[r2SCAN] MnCr4VS8 in C2/m, #12: maximum magnetic moment on an individual atom = 4.17 μ_B, saturation magnetic polarisation Js = 0.00 T, min(E_non-FM) − EFM = -70 meV per magnetic atom